{"compound": "ordered GeS0.5Te0.5", "space_group": "Cm", "method": "PBE", "calculated widest gap near the Fermi level [eV]": 0.373, "calculated gap between filled and empty levels [eV]": 0.373}
{"compound": "thallium fluoride-I", "system": "atomically thin sheet, 2L", "method": "PBE", "electron affinity [eV]": 2.19}